Calculated properties

Formula; System; Theory; Remark; Impurity segregation energy with respect to a substitutional lattice site in bulk CoSi2 (negative if bound) [eV]
Si on a Co site at the Σ5 (310)[001] symmetric tilt grain boundary of CaF2-type CoSi2; substituting on the most open Co site, one antisite atom per 0.89 nm²; r²SCAN; not checked against measurements; -0.02